crystal & case & theory & remark & result \\
\hline
slab model of the orthorhombic Pca21 ZrO2 (100) surface (free-standing, 4 cation layers) & polar axis ∥ c, adsorbate-free & r2SCAN+rVV10 & not checked against measurements & energy of the crystal that it was cut from relative to the bulk monoclinic (P21/c) phase 34.8 meV per cation \\
slab model of the orthorhombic Pca21 Hf0.5Zr0.5O2 (111) surface (free-standing, 3 cation layers) & polarization along the c axis, alternating Hf/Zr layers, bare surfaces & LDA on r2SCAN+rVV10 geometries & not checked against measurements & energy of the crystal that it was cut from relative to the bulk monoclinic (P21/c) phase 43.3 meV per cation; vacuum level at the polarization's positive face minus that at its negative face -0.80 eV \\
isolated slab with 3 metal-atom layers built from bulk P42/nmc HfO2 in the (101) orientation & lattice allowed to relax in the film plane, areas evaluated as cut, nothing adsorbed, axes of the 3.6 × 3.6 × 5.2 Å cell & r2SCAN on r2SCAN+rVV10 geometries & not checked against measurements & energy of the crystal that it was cut from relative to the bulk monoclinic (P21/c) phase 147.5 meV per cation \\